First-principles data

rev-vdW-DF2 on r2SCAN+rVV10 geometries predicts that one Cl2 molecule in hydrogenated amorphous silicon carbonitride (SiCN:H) with 21% H (modelled as Si46N32C26H28) (remark: not checked against measurements; the glass is a bond-switching model; for the intact gas, which may also react with the glass; in some cells the gas is partly an ion, which semilocal DFT favours) has a ΔE_sol (free gas → lowest-energy site, negative if exothermic, median over 5 cells) of -0.31 eV.

r2SCAN+rVV10 gives one CH4 molecule in low-k organosilicate glass (SiCOH) with a 2:3 CH3:Si ratio (Si27C18O45H54 supercell) (remark: not checked against measurements; the glass is a bond-switching model) a ΔE_sol (free gas → lowest-energy site, negative if exothermic, median over 5 cells) of -0.26 eV and a median of the minimum-energy-site solution energies of 5 cells (ZPVE included, free gas as reference, negative means bound) of -0.22 eV.

r2SCAN+rVV10 predicts that one H2 molecule in Si3N4 in the amorphous state (remark: not checked against measurements; a learned potential made the glass; for the intact gas, which may also react with the glass) has a ΔE_sol (free gas → lowest-energy site, negative if exothermic, median over 5 cells) of 0.05 eV and a median of the minimum-energy-site solution energies of 5 cells (ZPVE included, free gas as reference, negative means bound) of 0.19 eV.

rev-vdW-DF2 on r2SCAN+rVV10 geometries gives one He atom in amorphous Al2O3 (remark: not checked against measurements; a learned potential made the glass) a ΔE_sol (free gas → lowest-energy site, negative if exothermic, median over 5 cells) of 0.16 eV.

r2SCAN on r2SCAN+rVV10 geometries gives one H2O molecule in Ga2O3 in the amorphous state (remark: not checked against measurements; a learned potential made the glass; for the intact gas, which may also react with the glass; in some cells a lower site may be missing) a ΔE_sol (free gas → lowest-energy site, negative if exothermic, median over 5 cells) of -0.59 eV.

PBE0-D3(BJ) on r2SCAN+rVV10 geometries gives one Cl2 molecule in amorphous BN with sp² bonding (remark: not checked against measurements; the glass is a bond-switching model; for the intact gas, which may also react with the glass) a ΔE_sol (free gas → lowest-energy site, negative if exothermic, median over 5 cells) of -0.46 eV.

rev-vdW-DF2 on r2SCAN+rVV10 geometries gives one Ar atom in Si40C44H60 model of a-SiC:H at 42 at% H (remark: not checked against measurements; the glass is a bond-switching model) a ΔE_sol (free gas → lowest-energy site, negative if exothermic, median over 5 cells) of 0.08 eV.

r2SCAN+rVV10 gives one N2 molecule in amorphous SiCN:H with a hydrogen content of 39 at.% (simulation cell Si36N22C28H54) (remark: not checked against measurements; the glass is a bond-switching model) a ΔE_sol (free gas → lowest-energy site, negative if exothermic, median over 5 cells) of -0.25 eV and a median of the minimum-energy-site solution energies of 5 cells (ZPVE included, free gas as reference, negative means bound) of -0.23 eV.